DFT results

monoclinic Cd6SSe4Te [Cm, No. 8], neutral sulfur-on-selenium antisite (site 1 of 4), 36-atom cell, μi = μi(pure element)
functional: DFT-HSE06
remark: doubtful: it includes the strain energy of another functional's geometry
formation enthalpy: 0.03 eV

(110) tetragonal Ta2Ru surface [P4/mmm, No. 123], 4.5 Å slab
functional: DFT-r2SCAN
electron work function: 4.49 eV